GGA-PBEsol predicts that La2SrSe4 (Fd-3m, #227) (remark: without LO-TO splitting) has an ω_max(Γ) of 185 cm⁻¹. PBEsol on HSE06 bands + SOC gives GeGaAsSe (P3m1, #156) an orientation-averaged electron mobility at room temperature of 398.0 cm² V⁻¹ s⁻¹, a mobility of electrons within the basal plane at room temperature of 400.8 cm² V⁻¹ s⁻¹, an electron mobility along the c axis at room temperature of 392.2 cm² V⁻¹ s⁻¹, a Tr(μh)/3 at room temperature of 337.0 cm² V⁻¹ s⁻¹, a basal-plane hole mobility at room temperature of 137.9 cm² V⁻¹ s⁻¹ and a μh along c at room temperature of 735.2 cm² V⁻¹ s⁻¹. optPBE-vdW gives Hg2SSe (P-4m2, #115) an ω_max(Γ) of the simulation cell of 235.7 cm⁻¹. vdW-DF3-opt2 gives Ir2HfSc (I4/mmm, #139) an atomic volume of 17 Å3/atom.